| Compound | Space group | Method | Remark | ΔH_f [eV per atom] | experiment |
|---|---|---|---|---|---|
| Al3Ga2P4As | R3m | DFT (LDA) | doubtful: it includes the strain energy of another functional's geometry | -0.5 | - |
| tin bismuth niobium oxide Sn2BiNbO6 | Pmm2 | rVV10 | - | -1.8 | - |
| TlInSe3 | R3m | PBE+D3(BJ) | - | -0.3 | - |
| platinum boride Pt4B3 | C2/c | DFT (LDA) | doubtful: it includes the strain energy of another functional's geometry | -0.1 | - |
| Hg2Na4SbAs | Amm2 | DFT (PBE) | - | -0.3 | - |
| ordered HfSi0.5Ge0.5 | Pmmm | PET-OMAD-S (machine-learned potential) | - | -0.5 | - |
| AlGaMgO4 | R3m | DFT (PBEsol) | - | -2.5 | - |
| barium germanide BaGe | Cmcm | DFT (PBE) | - | -0.6 | - |
| ordered InP0.6As0.4 | R3m | PBE+D3(BJ) | doubtful: it includes the strain energy of another functional's geometry | -0.2 | - |
| Sn3C | P3m1 | r²SCAN+rVV10 | - | 0.6 | - |
| HfTiSi2 | P21/m | SCAN | doubtful: it includes the strain energy of another functional's geometry | -0.8 | - |
| ordered Sn0.625Si0.375 | P-43m | PET-OMat-S (machine-learned potential) | - | 0.1 | - |
| Na3Bi2 | C2/c | DFT (PBEsol) | - | -0.3 | - |
| strontium calcium ruthenium oxide SrCaRu2O6 | I-42m | DFT (PBEsol) | - | -1.9 | - |
| rhenium copper chloride ReCu2Cl6 | R-3 | DFT (PBEsol) | not the ground state; doubtful: it includes the strain energy of another functional's geometry | -0.6 | - |
| strontium zirconium ruthenium oxide Sr2ZrRuO6 | Pmna | vdW-DF2 | - | -3.0 | - |
| hafnium titanium tantalum nitride HfTi3TaN5 | R3m | DFT (r2SCAN) | doubtful: it includes the strain energy of another functional's geometry | -1.8 | - |
| tetragonal BaO2 | - | DFT (PBE) | - | -1.9 | formation enthalpy -634 kJ/mol, or -2.19 eV/atom (298 K) |
| kalsilite (KAlSiO4) | P63 | DFT (PBE) | doubtful: it includes the strain energy of another functional's geometry | -2.8 | formation enthalpy -2131.4 kJ/mol (kalsilite, 298.15 K) |
| Mg4Cl5F3 | P-43m | PET-MAD-S 1.6 (machine-learned potential) | - | -2.3 | - |
| Si2CGe | P-4m2 | DFT (PBEsol) | - | 0.3 | - |
| vanadium oxide V2O5 | I4/mmm | DFT (LDA) | doubtful: it includes the strain energy of another functional's geometry | -2.4 | V2O5 (Pmmn): formation enthalpy -1600 kJ/mol, or -2.4 eV/atom (298 K) |
| Sn2C3Si3 | P3m1 | MACE-MPA-0 (machine-learned potential) | - | 0.3 | - |
| KYF2I2 | R3m | r²SCAN+rVV10+SOC | doubtful: it includes the strain energy of another functional's geometry | -2.7 | - |